Simulation summary

Calculations on Pt₂Si₃ [Pnma, No. 62] with DFT (r2SCAN) yield a formation energy of -0.54 eV per atom.
Calculations on Sr₂Cu₂CoO₂S₂ [I4/mmm, No. 139] with GW (G0W0@r2SCAN) yield a calculated band gap of 1.85 eV.